La2MnSbO7 in Imma, #74 by r2SCAN+U => electron effective mass me* along the c direction 0.98 m_e, me* along a 0.99 m_e, electron effective mass along b 1.2 m_e
Ca2InCl5 in Cmcm by r2SCAN+rVV10 => me* along a 0.73 m_e, electron effective mass me* along the c direction 1.7 m_e, electron effective mass along b 5.5 m_e